A Ga atom (bonded to 4 O at 1.84 to 1.89 Å) (the lower in coupling of 2 such) in amorphous InGaZnO4 (cooled at 270 K/ps) (defect-free, quenched sample 1) was studied in LAK on r2SCAN geometries (remark: such values missed their lab check; a learned potential made the glass), where its ⁷¹Ga NMR quadrupolar coupling parameter C_Q equals -15.7 MHz.